DFT results

GGA-PBE run on Pd2AuAgCu2Sn2 (space group Pm) finished: density of states within about 0.4 eV of the Fermi energy = 0.369 states/eV per atom, mixing energy relative to Pd3AgCu2Sn2 and Au3AgCu2Sn2 in the Pm structure = 4.903 meV per atom
r²SCAN run on GaAlNAs (space group P3m1), C-on-N substitution (C_N) (1-fold site), doped with 25% carbon finished: density of states within about 0.4 eV of the Fermi energy = 0.147 states/eV per atom